First-principles data

crystal  space group  experiment  functional  calculated band gap [eV]
As1 Au1 Li2  Cmcm  -  HSE06  0.0
anorpiment (arsenic trisulfide)  P1̄  As2S3 (amorphous): band gap 2.4 eV  GW (G0W0@r2SCAN)  3.0